First-principles data

[HSE06 (partly with r2SCAN force constants) + T-matrix and Boltzmann transport] 4H-SiC in P63mc, B on C's site, 4H polytype, quasi-cubic (k) C site, charge -1, no free-carrier scattering, 1e20 defects/cm³ (remark: the same calculation in r2SCAN missed its lab check on dopants that give free carriers; the change in the bonds probably reaches beyond the atoms calculated): mean phonon-defect scattering rate at 2 THz (mass perturbation only) = 0.00013 ns⁻¹, mean phonon-defect scattering rate at 3 THz (mass perturbation only) = 0.00065 ns⁻¹, mean phonon-defect scattering rate at 4 THz (mass perturbation only) = 0.0021 ns⁻¹, mean phonon-defect scattering rate at 6 THz (mass perturbation only) = 0.012 ns⁻¹, mean phonon-defect scattering rate at 8 THz (mass perturbation only) = 0.048 ns⁻¹, mean phonon-defect scattering rate at 12 THz (mass perturbation only) = 0.083 ns⁻¹